ScCsSe2O8 (P-3m1) | SCAN (remark: doubtful: it includes the strain energy of another functional's geometry) | formation enthalpy: -1.70 eV atom⁻¹
Cd₆SnS₃Se₄ (Cm, No. 8) | TM (remark: doubtful: it includes the strain energy of another functional's geometry) | formation enthalpy: -0.55 eV atom⁻¹